Calculated properties

| crystal | symmetry | case | functional | remark | result |
|---|---|---|---|---|---|
| Pd<sub>7</sub>Cu<sub>4</sub>Ga | P-3m1 | - | r2SCAN | - | electronic DOS in a window of about ±0.4 eV centered on the Fermi energy 0.548 states/eV per atom |
| InB4N4P | R3m | neutral B vacancy (site 1 of 4), 40-atom cell | WC | - | electronic DOS in a window of about ±0.4 eV centered on the Fermi energy 0.148 states/eV per atom |
| Ba<sub>2</sub>Au<sub>3</sub>CuAs<sub>4</sub> | C222 | Sb substitutional on As (SbAs) (site 3 of 3), 1/12 substitution | PBEsol | - | electronic DOS in a window of about ±0.4 eV centered on the Fermi energy 0.357 states/eV per atom |
| In<sub>3</sub>GaPSb<sub>3</sub> | R3m | neutral Ga self-interstitial (Ga<sub>i</sub>), supercell size: 32 atoms | PBEsol | - | electronic DOS in a window of about ±0.4 eV centered on the Fermi energy 0.151 states/eV per atom |
| Ba<sub>3</sub>BiO | R-3m | - | optB88-vdW | - | electronic DOS in a window of about ±0.4 eV centered on the Fermi energy 0.499 states/eV per atom |
| HfZrTi<sub>2</sub>N<sub>4</sub> | P4/mmm | neutral Hf vacancy defect (VHf), supercell size: 32 atoms | EV93 | - | electronic DOS in a window of about ±0.4 eV centered on the Fermi energy 0.359 states/eV per atom |
| Ta<sub>2</sub>MoN<sub>3</sub> | P-6m2 | P substitutional on N (PN) (next to 6 Ta), 1/12 substitution | PBEsol | - | electronic DOS in a window of about ±0.4 eV centered on the Fermi energy 0.329 states/eV per atom |
| Hf3TaS2Te6 | P2/m | - | r2SCAN+D3(BJ) | - | electronic DOS in a window of about ±0.4 eV centered on the Fermi energy 0.370 states/eV per atom; VRH shear modulus G 21.15 GPa; Young's modulus E in the Hill approximation 50.63 GPa; VRH Poisson's ratio 0.197 |
| Zr<sub>2</sub>B | R3m | neutral Zr vacancy defect (VZr) (site 2 of 4), supercell size: 24 atoms | LDA | - | electronic DOS in a window of about ±0.4 eV centered on the Fermi energy 0.862 states/eV per atom |
| WMoRh<sub>2</sub> | Pmm2 | neutral Rh vacancy defect (VRh) (site 2 of 2), supercell size: 32 atoms | r2SCAN+SOC | - | electronic DOS in a window of about ±0.4 eV centered on the Fermi energy 0.778 states/eV per atom |
| YAlSn<sub>2</sub> | P4/mmm | neutral Al self-interstitial (Al<sub>i</sub>), supercell size: 32 atoms | r2SCAN | - | electronic DOS in a window of about ±0.4 eV centered on the Fermi energy 0.395 states/eV per atom |
| Y<sub>6</sub>Ge<sub>2</sub>As<sub>3</sub>Se | P-1 | neutral B interstitial (B<sub>i</sub>), supercell size: 36 atoms | r2SCAN+SOC | - | electronic DOS in a window of about ±0.4 eV centered on the Fermi energy 0.227 states/eV per atom |
| MgHfPtZn | F-43m | - | r2SCAN | - | electronic DOS in a window of about ±0.4 eV centered on the Fermi energy 0.380 states/eV per atom |
| PdNiGe | P4/nmm | Au substitutional on Pd (AuPd), Au doping level: 25% | r2SCAN+SOC | - | electronic DOS in a window of about ±0.4 eV centered on the Fermi energy 0.375 states/eV per atom |
| delta-Pd2Al3 | P-3m1 | - | AM05 | - | electronic DOS in a window of about ±0.4 eV centered on the Fermi energy 0.240 states/eV per atom |
| Ta<sub>2</sub>Co<sub>3</sub>Ni<sub>3</sub>Al<sub>4</sub> | I4/mmm | - | LDA (VWN) | doubtful: the average over energy may be far from the value at the Fermi level itself, and can even change the other way | electronic DOS in a window of about ±0.4 eV centered on the Fermi energy 0.671 states/eV per atom |
| NbPt2 | Immm | Cr substituting for Nb, 1 in 9 | r2SCAN | - | electronic DOS in a window of about ±0.4 eV centered on the Fermi energy 0.542 states/eV per atom; degree of spin polarisation around E<sub>F</sub> 1.31 %; largest local magnetic moment (spin contribution) 3.043 μ_B |
| NbWV<sub>2</sub>S<sub>8</sub> | P3m1 | - | HSE06+D3(BJ) | - | electronic DOS in a window of about ±0.4 eV centered on the Fermi energy 0.111 states/eV per atom; degree of spin polarisation around E<sub>F</sub> -38.97 %; largest local magnetic moment (spin contribution) 1.048 μ_B |
| Ag2AlTe4Zn | #82 | Sn atom occupying an Al lattice site (SnAl), 1 in 4 | r2SCAN | - | electronic DOS in a window of about ±0.4 eV centered on the Fermi energy 0.460 states/eV per atom |
| Zr<sub>2</sub>PdAl<sub>3</sub> | R-3m | Nb substitutional on Zr (NbZr), 1/8 substitution | LDA | - | electronic DOS in a window of about ±0.4 eV centered on the Fermi energy 0.841 states/eV per atom |
| Ir<sub>3</sub>PtCu<sub>4</sub> | C2/m | - | mBEEF | - | electronic DOS in a window of about ±0.4 eV centered on the Fermi energy 1.095 states/eV per atom |
| Hf3Cu2Zn3 | P-62m | Cd substituting for Cu, 1 in 6 | r2SCAN | - | electronic DOS in a window of about ±0.4 eV centered on the Fermi energy 0.662 states/eV per atom |
| Ti<sub>6</sub>Bi<sub>2</sub>As | P31m | - | r2SCAN | - | electronic DOS in a window of about ±0.4 eV centered on the Fermi energy 0.880 states/eV per atom |
| Pd<sub>12</sub>AgSn<sub>3</sub> | P4/mmm | Bi substitutional on Sn (BiSn) (site 1 of 2), 1/6 substitution | r2SCAN+SOC | - | electronic DOS in a window of about ±0.4 eV centered on the Fermi energy 0.623 states/eV per atom |
| Ta<sub>2</sub>Pd<sub>9</sub>Zn | P4/mmm | neutral antisite Pd on the Ta sublattice (PdTa), supercell size: 24 atoms | HSE06 | - | electronic DOS in a window of about ±0.4 eV centered on the Fermi energy 0.376 states/eV per atom |
| Nb<sub>3</sub>WAl<sub>2</sub>C<sub>2</sub> | P3m1 | B substitutional on C (BC) (next to 6 Nb), 1/8 substitution | r2SCAN+SOC | - | electronic DOS in a window of about ±0.4 eV centered on the Fermi energy 0.350 states/eV per atom |
| GaAl<sub>6</sub>P<sub>3</sub>As<sub>4</sub> | C2/m | - | PBEsol | - | electronic DOS in a window of about ±0.4 eV centered on the Fermi energy 0.382 states/eV per atom |
| La<sub>2</sub>SbTe<sub>3</sub> | P4/nmm | - | LDA | doubtful | electronic DOS in a window of about ±0.4 eV centered on the Fermi energy 0.255 states/eV per atom |
| Fe2Co5Ni | I4/mmm | - | PBEsol | doubtful: two programs disagree under PBEsol | electronic DOS in a window of about ±0.4 eV centered on the Fermi energy 1.105 states/eV per atom; degree of spin polarisation around E<sub>F</sub> -39.16 % |
| LaAu6 | C2/c | - | PBEsol | - | electronic DOS in a window of about ±0.4 eV centered on the Fermi energy 0.369 states/eV per atom |
| Ti2Nb2MoNi | P4mm | - | SOGGA | - | electronic DOS in a window of about ±0.4 eV centered on the Fermi energy 1.067 states/eV per atom; mixing energy relative to Ti<sub>4</sub>MoNi and Nb<sub>4</sub>MoNi in the P4/mmm structure -18.15 meV per atom |
| L12 PdCu<sub>3</sub> | Pm-3m | Y substitutional on Pd (YPd), 1/8 substitution | optB88-vdW | - | electronic DOS in a window of about ±0.4 eV centered on the Fermi energy 0.338 states/eV per atom |